Calculated properties

## CaAl2Ge2O8 (P-3), holes
HSE06+SOC results
remark: The holes are so heavy that they may hop rather than move in bands, which the calculation assumes
thermopower S with 1e+18 carriers/cm³ at 600 K: 818 uV/K
thermopower S with 1e+19 carriers/cm³ at 600 K: 620 uV/K
thermopower S with 1e+20 carriers/cm³ at 600 K: 422 uV/K
thermopower S with 1e+21 carriers/cm³ at 600 K: 222 uV/K

## SiS2-type beryllium bromide, conduction-band electrons
r2SCAN+SOC results
thermopower S with 1e+18 carriers/cm³ at 600 K: -533 uV/K
thermopower S with 1e+19 carriers/cm³ at 600 K: -339 uV/K
thermopower S with 1e+20 carriers/cm³ at 600 K: -175 uV/K
thermopower S with 1e+21 carriers/cm³ at 600 K: -87 uV/K

## AgIr(SO4)2 (C2/m), p-type carriers
r2SCAN+SOC results
thermopower S with 1e+18 carriers/cm³ at 600 K: 784 uV/K
thermopower S with 1e+19 carriers/cm³ at 600 K: 585 uV/K
thermopower S with 1e+20 carriers/cm³ at 600 K: 386 uV/K
thermopower S with 1e+21 carriers/cm³ at 600 K: 184 uV/K

## cesium metaphosphate (Pnma), conduction-band electrons
r2SCAN+SOC results
thermopower S with 1e+18 carriers/cm³ at 600 K: -490 uV/K
thermopower S with 1e+19 carriers/cm³ at 600 K: -294 uV/K
thermopower S with 1e+20 carriers/cm³ at 600 K: -122 uV/K

## HfP2O6F2 (P-3m1), p-type carriers
HSE06+SOC results
thermopower S with 1e+18 carriers/cm³ at 600 K: 713 uV/K
thermopower S with 1e+19 carriers/cm³ at 600 K: 515 uV/K
thermopower S with 1e+20 carriers/cm³ at 600 K: 317 uV/K
thermopower S with 1e+21 carriers/cm³ at 600 K: 124 uV/K

## strontium trisulfide (Aea2), p-type carriers
HSE06+SOC results
thermopower S with 1e+18 carriers/cm³ at 600 K: 543 uV/K
thermopower S with 1e+19 carriers/cm³ at 600 K: 346 uV/K
thermopower S with 1e+20 carriers/cm³ at 600 K: 163 uV/K
thermopower S with 1e+21 carriers/cm³ at 600 K: 49 uV/K

## K2PdAs2 (Cmcm), holes
HSE06+SOC results
thermopower S with 1e+18 carriers/cm³ at 600 K: 733 uV/K
thermopower S with 1e+19 carriers/cm³ at 600 K: 535 uV/K
thermopower S with 1e+20 carriers/cm³ at 600 K: 336 uV/K
thermopower S with 1e+21 carriers/cm³ at 600 K: 138 uV/K

## Hg3S2F2 (I213), electrons
r2SCAN+SOC results
thermopower S with 1e+18 carriers/cm³ at 600 K: -451 uV/K
thermopower S with 1e+19 carriers/cm³ at 600 K: -258 uV/K
thermopower S with 1e+20 carriers/cm³ at 600 K: -96 uV/K

## NaLiSi2O5·2H2O (C2/c), p-type carriers
r2SCAN+SOC results
thermopower S with 1e+18 carriers/cm³ at 600 K: 795 uV/K
thermopower S with 1e+19 carriers/cm³ at 600 K: 597 uV/K
thermopower S with 1e+20 carriers/cm³ at 600 K: 399 uV/K
thermopower S with 1e+21 carriers/cm³ at 600 K: 202 uV/K

## LaAgSeS (R-3m), p-type carriers
HSE06+SOC results
thermopower S with 1e+18 carriers/cm³ at 600 K: 730 uV/K
thermopower S with 1e+19 carriers/cm³ at 600 K: 532 uV/K
thermopower S with 1e+20 carriers/cm³ at 600 K: 334 uV/K
thermopower S with 1e+21 carriers/cm³ at 600 K: 147 uV/K

## clinopyroxene NaScGe2O6, conduction-band electrons
HSE06+SOC results
thermopower S with 1e+18 carriers/cm³ at 600 K: -487 uV/K
thermopower S with 1e+19 carriers/cm³ at 600 K: -292 uV/K
thermopower S with 1e+20 carriers/cm³ at 600 K: -120 uV/K

## PbBAsO5 (P3_1), conduction-band electrons
HSE06+SOC results
thermopower S with 1e+18 carriers/cm³ at 600 K: -663 uV/K
thermopower S with 1e+19 carriers/cm³ at 600 K: -465 uV/K
thermopower S with 1e+20 carriers/cm³ at 600 K: -269 uV/K
thermopower S with 1e+21 carriers/cm³ at 600 K: -90 uV/K

## NaBC6H3F5 (P21), holes
r2SCAN+SOC results
thermopower S with 1e+18 carriers/cm³ at 600 K: 794 uV/K
thermopower S with 1e+19 carriers/cm³ at 600 K: 596 uV/K
thermopower S with 1e+20 carriers/cm³ at 600 K: 397 uV/K
thermopower S with 1e+21 carriers/cm³ at 600 K: 199 uV/K

## ordered Cd0.5Zn0.5Te (Cm), conduction-band electrons
r2SCAN+SOC results
thermopower S with 1e+18 carriers/cm³ at 600 K: -296 uV/K
thermopower S with 1e+19 carriers/cm³ at 600 K: -126 uV/K

## Sr3(BO3)P (P6_3/mmc), p-type carriers
HSE06+SOC results
thermopower S with 1e+18 carriers/cm³ at 600 K: 735 uV/K
thermopower S with 1e+19 carriers/cm³ at 600 K: 536 uV/K
thermopower S with 1e+20 carriers/cm³ at 600 K: 337 uV/K
thermopower S with 1e+21 carriers/cm³ at 600 K: 134 uV/K

## AgF (P63/mmc), holes
HSE06+SOC results
thermopower S with 1e+18 carriers/cm³ at 600 K: 833 uV/K
thermopower S with 1e+19 carriers/cm³ at 600 K: 634 uV/K
thermopower S with 1e+20 carriers/cm³ at 600 K: 436 uV/K
thermopower S with 1e+21 carriers/cm³ at 600 K: 241 uV/K